DFT results

crystal	space group	case	method	remark	surface energy [J m-2]
Rh2Cu5 (001) surface	No. 15	film thickness 10.0 Å	r2SCAN meta-GGA	-	2.2
Ti2InN (10-10) surface	No. 194	film thickness 7.9 Å	HISS	doubtful: it includes the strain energy of another functional's geometry	2.4
Cs5AgBr4 (110) surface	No. 139	film thickness 3.6 Å	PET-OMat-S (machine-learned potential)	-	0.1
Cd2OTe (110) surface	No. 122	film thickness 4.1 Å	r2SCAN meta-GGA	-	0.3
Zr2TiNbN4	P4mm	(110) surface, 11.1 Å film	HSE06 hybrid DFT	doubtful: it includes the strain energy of another functional's geometry	1.3
Nb3Cu2 (110) surface	No. 139	film thickness 6.9 Å	r2SCAN meta-GGA	-	2.1
Ga2Si2O7 (010) surface	No. 14	film thickness 4.7 Å	GGA-PBEsol	-	1.0
MgZr3Co2 (110) surface	No. 123	film thickness 6.5 Å	GGA-PBEsol	-	1.4
Sr2PdAl (11-20) surface	No. 160	film thickness 13.1 Å	GGA-PBEsol	-	0.7
Au5Zn4Ge (110) surface	No. 123	film thickness 9.1 Å	GGA-PBEsol	-	0.8
CsMgTlCl6 (11-20) surface	No. 149	film thickness 13.3 Å	GGA-PBEsol	-	0.2
NiAgCu2 (11-20) surface	No. 166	film thickness 6.6 Å	vdW-DF3-opt2	doubtful: it includes the strain energy of another functional's geometry	1.6
Mn2FeSn (110) surface	No. 216	film thickness 6.3 Å	PET-OMat-S (machine-learned potential)	-	1.4
TiCoP	Pnma	(010) surface, 3.5 Å film	DFT-LDA	doubtful: it includes the strain energy of another functional's geometry	2.9
SrPd2Au4	I4/mmm	(100) surface, 3.5 Å film	PET-OMat-S (machine-learned potential)	-	1.0
Ba3RuN3	P63/m	(0001) surface, 10.9 Å film	r²SCAN+SOC	doubtful: it includes the strain energy of another functional's geometry	0.5
Ti2NiAl (100) surface	No. 139	film thickness 10.3 Å	PET-OMat-S (machine-learned potential)	-	1.7
ScPt3Ga3 (10-11) surface	No. 148	film thickness 11.0 Å	optPBE-vdW	doubtful: it includes the strain energy of another functional's geometry	1.3
LaIr2GeP	P4/nmm	(100) surface, 6.2 Å film	r²SCAN+SOC	-	1.2
HgTl2SnI4 (010) surface	No. 12	film thickness 9.3 Å	GGA-PBEsol	-	0.2
IrRhZn4Si2	P-6m2	(11-20) surface, 8.1 Å film	HSE06 hybrid DFT	doubtful: it includes the strain energy of another functional's geometry	1.5
La6SbBi5 (010) surface	No. 12	film thickness 6.9 Å	PET-OMat-S (machine-learned potential)	-	0.8
CaSn2S3 (110) surface	No. 139	film thickness 5.7 Å	optPBE-vdW	doubtful: it includes the strain energy of another functional's geometry	0.3
YMnFeGe2 (100) surface	No. 119	film thickness 5.8 Å	MACE-MPA-0 (machine-learned potential)	-	1.5
MgHgS2	Cm	(010) surface, 10.3 Å film	SCAN	doubtful: it includes the strain energy of another functional's geometry	0.5
MgZn2Te3 (010) surface	No. 9	film thickness 19.8 Å	GGA-PBEsol	-	0.4
MgNb2S4 (001) surface	No. 58	film thickness 5.0 Å	GGA-PBEsol	-	1.6
RuCoGa2	Fm-3m	(110) surface, 6.2 Å film	DFT-LDA	doubtful	2.0
Au3InAl (010) surface	No. 11	film thickness 8.5 Å	HSE06 hybrid DFT	doubtful: it includes the strain energy of another functional's geometry	0.8
Fe4Ir (110) surface	No. 87	film thickness 9.1 Å	r2SCAN meta-GGA	doubtful: it includes the strain energy of another functional's geometry	2.6
Ti3V (110) surface	No. 63	film thickness 10.8 Å	WC	doubtful: it includes the strain energy of another functional's geometry	2.2
WC-type RuB (11-20) surface	-	film thickness 5.7 Å	r2SCAN meta-GGA	-	3.2